DFT results

According to harmonic transition-state theory on r2SCAN+rVV10//rev-vdW-DF2, the decomposition of chemisorbed or physisorbed SiH2Cl to surface-bound SiHCl and H on Si/Ti-terminated Ti5Si3(0001) (remark: the same calculation in rev-vdW-DF2 missed its lab check on barriers; run without spin, with rev-vdW-DF2's change with spin added; the program warned about an electronic state) has a log10 of the forward rate constant in s⁻¹ (200 °C) of 7.6, a log10 of the forward rate constant in s⁻¹ (300 °C) of 8.6, a log10 of the forward rate constant in s⁻¹ (400 °C) of 9.2 and a log10 of the backward rate constant in s⁻¹ (300 °C, per site at unit coverages) of 1.3.

At the LDA level, a bilayer of ZrSSe (S-Zr-Se from the bottom) on SnS2 sliding from AbC AbC to AbC BcA stacking (sites lettered from the bottom, anions in capitals, strained to a common lattice) (remark: not checked against measurements) shows a peak interlayer shear stress (out of AbC AbC stacking) of 522 MPa.

According to rev-vdW-DF2, the reaction HI* → H* + I* on Ir(111) precovered with 1.9 hfac per nm² (1.61 nm² cell, hfac: hexafluoroacetylacetonate) (remark: this method missed its lab check on clean surfaces' barriers; any barrier to entering the layer is left out; the saddle is mainly another motion than the bond's breaking) has an energy of the transition state relative to the gas-phase reactant of -0.72 eV.

At the r2SCAN level, a substitutional titanium impurity at the silicon site (TiSi) in sinoite (N2OSi2) (overall spin moment 1 μB when the defect charge is -1, 2 μB when it is -2) (remark: one charge is never the lowest (negative U); the spin is unsure; one charge would lose its carrier to a band; from an extrapolated curve; such barriers missed their lab check, and real ones can be far lower) shows a Marcus capture barrier (electron capture at charge -1) of 0.32 eV.

At the rev-vdW-DF2 level, the reaction CH3OH* → CH3* + OH* on Ru(0001) precovered with 1.3 dmpd per nm² (1.59 nm² cell, dmpd: 2,4-dimethylpentadienyl) (remark: this method missed its lab check on clean surfaces' barriers; a structure isn't fully relaxed) shows an activation barrier from the adsorbed reactant of 1.61 eV, a reverse activation barrier from the separately adsorbed products of 2.41 eV and an energy of the transition state relative to the gas-phase reactant of 0.98 eV.

According to HSE06 (partly with r2SCAN force constants) + T-matrix and Boltzmann transport, Pb on In's site in zinc-blende InAs (space group F-43m) (charge +1, no free-carrier scattering, 1e20 defects/cm³, 300 K, relaxation-time approximation) (remark: the same calculation in r2SCAN missed its lab check on dopants that give free carriers; the defect's scattering is probably a little low) has a phonon frequency (below which 50% of the heat is carried) of 1.0 THz and a phonon mean free path (below which 50% of the heat is carried) of 420 nm.

According to HSE06-D3(BJ)//r2SCAN+rVV10, the reaction N-SiH2(NHtBu)* + H → N-SiH2* + tBuNH2 (ligand's removal by a hydrogen atom; following N-H* + SiH2(NHtBu)2 → N-SiH2(NHtBu)* + tBuNH2; the grafted Si is bonded to one NH of the surface) on β-Si3N4(0001) terminated with 6.0 NH2 and 6.0 NH groups per nm² (A_cell = 1.50 nm²) (remark: not checked against measurements; includes a rearrangement after desorption; the saddle covers only part of the step) has an overall barrier (largest rise from any state to a later one, desorption included) of 0.46 eV.

According to PBEsol on HSE06 geometries, the carbon-strontium pair (CO–SrZr) in monoclinic O2Zr (space group P2_1/c) (charge +1, spin 1/2, on the O site with 3 Zr at a mean 2.09 Å, about C1 symmetry, nucleus: Sr with 6 O at 2.31 to 2.44 Å and 1 C at 2.54 Å, part of the defect, 2.54 Å from the atom with the most spin) (remark: this charge is never the stable one; the isotropic part lacks core polarization) has an isotropic ⁸⁷Sr hyperfine coupling a of 1.97 MHz and an axial ⁸⁷Sr hyperfine coupling b (A∥ = a + 2b) of -0.92 MHz.

At the r2SCAN level, an O atom (bonded to 1 In, 1 Ga and 1 Zn; 3.74 Å from the defect) at an O vacancy (charge +2; the missing O was bonded to 2 Ga and 1 Zn; nearest metals Zn at 2.6 Å, Ga at 2.9 Å, Ga at 3.0 Å, Zn at 3.1 Å and Zn at 3.2 Å) in amorphous In-Ga-Zn oxide (In:Ga:Zn = 1:1:2) (remark: not checked against measurements; a learned potential made the glass; includes a lasting rearrangement of the glass; without the cell's charged background, about 0.2 eV higher per unit of positive charge; with the core hole its sign may differ) shows an initial-state O 1s binding-energy shift (relative to its element's mean in the defect-free film) of 0.10 eV and an initial-state O 1s binding-energy shift (relative to the same atom without the defect) of 0.36 eV.

At the rev-vdW-DF2//r2SCAN+rVV10 level, the ligand transfer F* + SiCl4 → Cl* + SiFCl3, which hands Cl to a top In atom (originally bonded to 6 F; already with 2 Cl in place of as many F) on (01-12) surface of InF3 (1.17 nm² slab cell) (remark: not checked against measurements) shows an adsorption energy before reaction (negative if bound) of -0.32 eV.

At the LAK ΔSCF on r2SCAN geometries level, an N atom (bonded to 1 Si at 1.86 Å and 5 Ti at 2.10 to 2.45 Å; bonded to the added Si; 0.9 Å into the electrode from the electrode's outer plane that the polarization points towards) at Si on Ti's site (in the electrode's outer plane that the polarization points towards) in a stack of TiN(111)/Hf0.5Zr0.5O2 (orthorhombic)/TiN(111) + 5.6 O/nm² (remark: atoms' shifts narrowly missed their lab check; one small model of the interface; the oxide has a head-to-head domain wall) shows a core-level N 1s binding energy (from the Fermi level, calibrated to one measured line) of 397.50 eV and a core-level N 1s binding-energy shift (relative to the mean line inside the electrode without the defect) of 0.60 eV.

At the ωB97M-V/C-PCM//B3LYP-D4 level, aqueous oxidation of a corner SiF-Si linkage in an H-terminated 10-atom Si cluster that represents the (111) surface, by the ClO⁻ ion (explicit solvation by 3 extra waters, 1 molar etchant, oxidation in more than one elementary step) (remark: this method missed its lab check; the vibrations don't confirm a saddle; only the oxidant's O transfer was searched, and its Cl transfer may be much faster) shows a Gibbs energy barrier at 25 °C (largest rise from the reactants or any minimum reached first) of 41.0 kJ/mol and a log10 of the Eyring rate per bond in s⁻¹ (25 °C, 1 mol/L of etchant) of 5.6.

At the HSE06 ΔSCF on r2SCAN geometries level, a Ga atom (with a share of the trapped electrons; neighbours O at 1.82, 1.90 and 2.00 Å; nearest metal Zn at 2.39 Å; 1.39 Å from the defect) at an O vacancy (charge 0; the missing O was bonded to 2 Ga and 1 Zn; nearest metals Ga at 1.4 Å, Zn at 1.8 Å, Ga at 2.0 Å, Zn at 3.1 Å and Zn at 3.2 Å) in a-Ga-Zn-O (cation ratio Ga:Zn = 1:1) (remark: not checked against measurements; a learned potential made the glass) shows a core-level Ga 2p binding-energy shift (relative to its element's mean in the defect-free film) of -0.77 eV.

According to DD-PBE0 on HSE06 geometries, a tantalum interstitial defect (Ta_i) in alpha-Al2O3 (space group R-3c) (charge +2, spin 1/2, about Ci symmetry, nucleus: Al with 6 O at 1.80 to 2.00 Å, 2.91 Å from the atom with the most spin, mean of 2 alike) (remark: this charge is never the stable one; the sign means little, as η is near 1) has a quadrupole coupling eQVzz/h of ²⁷Al of 3.26 MHz.

At the r2SCAN+rVV10 level, the etch step F2(g) → F (on 1 As) + F (on 1 Ga) (F2 breaking its F-F bond) on uncovered GaAs (110) crystal face (A_cell = 1.35 nm²) (remark: its k-points omit Γ, so the gap may be too wide) shows a highest occupied level of the slab (before the step, relative to vacuum) of -5.54 eV and a lowest unoccupied level of the slab (before the step, relative to vacuum) of -3.86 eV.

At the HSE06 level, a substitutional nickel impurity at the magnesium site (NiMg) in MgO (most stable geometry for each charge state) (remark: the supercell may bias an open shell's anisotropy; not checked against measurements) shows a slope of the formation energy with tensile biaxial strain in the (001) plane (charge +1, Fermi level at the valence band top, minimum over orientations) of 6 meV/%, a slope of the formation energy with tensile biaxial strain in the (001) plane (charge +1, Fermi level at the valence band top, maximum over orientations) of 71 meV/%, a slope of the formation energy with tensile strain under uniaxial stress along [110] (charge +1, Fermi level at the valence band top, minimum over orientations) of 3 meV/% and a slope of the formation energy with tensile strain under uniaxial stress along [110] (charge +1, Fermi level at the valence band top, maximum over orientations) of 34 meV/%.

According to ωB97M-V/SMD//B3LYP-D4, Si–H bond cleavage in SiH(OH)2-H by OH⁻ in aqueous solution (1 M etchant, 3 more waters treated explicitly, associative channel) (remark: this method missed its lab check) has a Gibbs energy barrier at 25 °C (largest rise from the reactants or any minimum reached first) of 45.8 kJ/mol, a log10 of the Eyring rate per bond in s⁻¹ (25 °C, 1 mol/L of etchant) of 4.8 and a log10 of the second-order Eyring rate constant per bond in L mol⁻¹ s⁻¹ (25 °C, dilute limit) of 5.9.

According to PBEsol on HSE06 geometries, a substitutional arsenic impurity at the oxygen site (AsO) in bixbyite In2O3 (space group Ia-3) (charge +2, spin 1/2, about C1 symmetry, nucleus: In with 4 O at 2.06 to 2.17 Å and 1 As at 2.43 Å, 2.43 Å from the atom with the most spin) (remark: this charge is never the stable one) has a quadrupole coupling eQVzz/h of ¹¹⁵In of -171 MHz and a net spin on the atom (in its Voronoi cell) of 0.008 electrons.

At the RPBE on r2SCAN geometries level, bismuth diffusion by exchange with a vacancy in HfN (space group Fm-3m) (substitutional on the N site, paired with a N vacancy, chemical potentials limited by the elemental phases or spontaneous vacancy formation, competing compounds neglected) (remark: the same calculation in r2SCAN missed its lab check; diffusion in real samples may be far faster) shows an activation energy of diffusion with equilibrium vacancies (Hf-rich) of 2.43 eV and an activation energy of diffusion with equilibrium vacancies (N-rich) of 3.20 eV.

According to HSEsol, the boron-potassium pair (B_Si–K_i) in alpha-quartz O2Si (most stable geometry for each charge state) (remark: not checked against measurements) has a relaxation volume (charge +1, Fermi level at the valence band top) of 36.2 Å³ and a relaxation volume (charge +1, Fermi level at the conduction band bottom) of 52.9 Å³.

At the rev-vdW-DF2 with HSE06 band edges level, a lithium interstitial defect (Li_i) in 2H-MoSe2 (space group P6_3/mmc) (Δμi = 0 for all elements, relative to the elemental phases) (remark: a lower state may be missing; not checked against measurements) shows a formation energy with Fermi level in mid gap of -0.77 eV and a most stable charge with Fermi level in mid gap of 1 e.

At the ωB97M-V//ωB97X-D3(BJ) level, the entrance-channel complex of the protolysis MoF5(g) + (CH3)3CNH2(g) → Mo((CH3)3CNH)F4(g) + HF(g) (multiplicity: doublet) (remark: not checked against measurements) shows an enthalpy at 298 K relative to the separated reactants of -152.4 kJ/mol.

At the r2SCAN+rVV10 level, a t-HfO2 (101) slab in vacuum (P42/nmc, 6 cation layers) (indexed on a 3.6 × 3.6 × 5.2 Å cell, with 2 H2O taken up on each face, doped with 1 Si for Hf per 45 Å² cell, dopants in the middle layers) (remark: not checked against measurements) shows a solution energy (taking up α-cristobalite and giving off monoclinic HfO2) of 0.844 eV per Si.

According to HSE06, Pt on Nb's site in B-Nb2O5 (space group C2/c) (with the pure elements as reservoirs) (remark: a hybrid suits this metal reservoir poorly; not checked against measurements) has a formation energy with Fermi level in mid gap of 9.02 eV, a most stable charge with Fermi level in mid gap of -1 e, a formation energy with Fermi level at valence band top (charge +2) of 7.81 eV, a formation energy with Fermi level at valence band top (charge +1) of 8.69 eV, a formation energy with Fermi level at valence band top (charge 0) of 9.57 eV and a formation energy with Fermi level at valence band top (charge -1) of 11.06 eV.

At the r2SCAN level, a Zn atom (bonded to 4 O; to 5 O without the defect; 3.16 Å from the defect) at an O vacancy holding one H (charge -1; as H on metal; the missing O was bonded to 4 In; nearest metals In at 2.0 Å, In at 2.2 Å, In at 2.3 Å, In at 2.4 Å and Zn at 3.3 Å) in amorphous In-Zn oxide (In:Zn = 5:1) (remark: not checked against measurements; a learned potential made the glass; it may ionize in a larger cell; metals trap two of the electrons, and in HSE06 such forms are almost never as stable as charge +1; without the cell's charged background, about 0.2 eV higher per unit of positive charge; with the core hole its sign may differ) shows an initial-state Zn 1s binding-energy shift (relative to its element's mean in the defect-free film) of 0.29 eV and an initial-state Zn 1s binding-energy shift (relative to the same atom without the defect) of 0.04 eV.

According to r2SCAN with HSE06 band edges, a zinc substitutional (ZnSi) in Si (remark: a charge may not be stable; a further charge may be stable) has a highest stable charge of 0.00 e.

According to HSE06, the yttrium-vacancy pair (YHf–VO) in baddeleyite-type HfO2 (most stable geometry for each charge state) (remark: the supercell may bias an open shell's anisotropy; its two charges lie on unlike sites or axes; not checked against measurements) has a transition level above the valence band top at a hydrostatic volume change of -1.5% (0/-1) of 4.533 eV, a transition level above the valence band top at a hydrostatic volume change of +1.5% (0/-1) of 4.522 eV, a transition level above the valence band top at -2% biaxial strain in the (001) plane (0/-1) of 4.661 eV, a transition level above the valence band top at +2% biaxial strain in the (001) plane (0/-1) of 4.443 eV, a transition level above the valence band top at -1% strain under uniaxial stress along [100] (0/-1) of 4.547 eV and a transition level above the valence band top at +1% strain under uniaxial stress along [100] (0/-1) of 4.497 eV.

According to r2SCAN+rVV10//rev-vdW-DF2, Zr(CH3O)(CH3)* splitting into Zr(CH3)* and CH3O* on the (110) facet of D0₂₃-ZrAl3, Al-terminated (remark: this method puts whole depositions too far uphill) has a reaction energy (each species adsorbed separately) of 0.38 eV.

At the PBEsol level, Hf0.5Zr0.5O2:Be (Pca2₁, 3.12% cation-site substitution, 1.56% of O sites vacant for charge balance) (biaxially strained (0%) (111) film, single Zr16Hf15BeO63 SQS, coherent polarization reversal, O-crossing path through Pbcm (cation planes traversed)) (remark: not checked against measurements) shows a switching barrier of 147.0 meV per formula unit, an energy of the reversed state relative to the start, with the dopants left in place of 0.8 meV per formula unit and a spontaneous polarization (half the charge switched along c) of 71.0 μC/cm².

According to B3LYP-D4/C-PCM, the intermediate in the aqueous cleavage of the In-P bond of In(OH)2(H2O)-PH2 (a cluster model of InP) by acid hydrolysis with H3O⁺ (3 further explicit waters, etchant at 1 mol/L, hydrolysis; at this point: with the bond whole and no new group other than water on the metal) has a In-P distance (bond to the leaving group) of 2.701 Å.

According to PBEsol, adsorbed Nb cluster of size n = 2 on Ti(0001) (most stable of the structures adsorbed flat) (remark: includes a change of the slab's own moment; the program warned about an electronic state; the slab's magnetism may be an artefact) has a shortest Nb-Nb distance within the cluster of 2.33 Å, a shortest distance to a surface Ti atom of 2.53 Å, a net Hirshfeld spin moment on the cluster of 0.0 μB and an adhesion energy against the free cluster frozen in this shape (positive if bound) of 8.91 eV.

According to LAK ΔSCF on r2SCAN geometries, a Zn atom (neighbours O at 1.89, 1.99 and 2.05 Å; H at 1.64 Å; nearest metal In at 3.00 Å; 1.64 Å from the defect) at an O vacancy holding two H (charge 0; as two H on metals; the missing O was bonded to 3 In and 1 Zn; nearest metals In at 2.2 Å, Zn at 2.2 Å, In at 2.3 Å, In at 2.5 Å and Ga at 3.2 Å) in a-InGaZnO (In:Ga:Zn = 4:1:1) (remark: not checked against measurements; a learned potential made the glass) has a core-level Zn 2p binding-energy shift (relative to its element's mean in the defect-free film) of -0.46 eV.